crystal  case  functional  remark  nuclear quadrupole coupling constant C_Q of ¹⁷O [MHz]  EFG asymmetry parameter η
amorphous InGaZnO4 (cooled at 3 K/ps)  O atom (bonded to 2 Ga and 1 Zn at 1.81 to 1.94 Å), defect-free, quenched sample 2  r2SCAN  such values missed their lab check; a learned potential made the glass  5.68  0.86